Simulation summary

HgBr [I4/mmm]
functional: DFT-HSE06
theoretical least direct gap: 3.41 eV

B2FO3Rb [No. 147]
functional: DFT-r2SCAN
shear modulus: 29 GPa
Young's modulus: 74 GPa

Ba2P2STh [No. 164]
functional: an optimally tuned hybrid (PBE-based, with a spin-orbit correction)
theoretical excess of the least direct gap over the band gap, by the optimally tuned hybrid: 0.17 eV

ordered CsAgLaBr0.5Cl4.5 [No. 5]
functional: r²SCAN+rVV10
magnetic moment: 0.00 μB per atom

Ca4FeO5 [No. 166]
functional: DFT-r2SCAN
remark: the magnetic order is undecided
largest atomic moment: 3.52 μB
magnetisation: 0.36 T
lead of parallel spins over the best other order: 0.0 meV per magnetic atom

CrF3Rb [No. 152]
functional: r²SCAN+U+rVV10
magnetic moment: 0.80 μB per atom

LaSBr [P63mc]
functional: DFT-HSE06
theoretical least direct gap: 4.49 eV

LiMnO12Re3 [No. 146]
functional: r²SCAN+U
density: 4.05 g/cm³
energy above competing phases: 22 meV/atom

AsCuLiO4 [No. 74]
functional: the learned potential PET-MAD, at its own relaxed structure and not DFT's
volume in a learned potential, at its own relaxed structure: 9.71 Å³ per atom
formation energy in a learned potential, at its own relaxed structures: -1.378 eV per atom
energy above rivals in a learned potential, at its own relaxed structures: 55 meV per atom

Mn2NiO6Os [No. 14]
functional: r²SCAN+U
formation energy: -1.54 eV per atom

SiU2 [No. 164]
functional: DFT-r2SCAN
volume: 20.5 Å³ per atom

BLiO2 [No. 33]
functional: DFT-r2SCAN
largest longitudinal piezoelectric stress coefficient e: 0.54 C/m²
largest longitudinal piezoelectric strain coefficient d: 2.1 pC/N
largest longitudinal piezoelectric voltage coefficient g: 31.4 mV m/N
largest piezoelectric shear coefficient of any cut: 4.0 pC/N
hydrostatic piezoelectric coefficient: 0.1 pC/N
largest coupling k² of a plate's longitudinal thickness vibration: 1.2 %

AlLiPdZr [No. 216]
functional: r²SCAN+rVV10
volume: 15.8 Å³ per atom

CrO6RhSr2 [No. 36]
functional: r²SCAN+U
formation energy: -2.28 eV per atom

NaMg2NSe [P4/mmm]
functional: r²SCANh
formation energy: -0.93 eV per atom

SbSe3Tl3 [No. 160]
functional: optB86b-vdW
magnetic moment: 0.00 μB per atom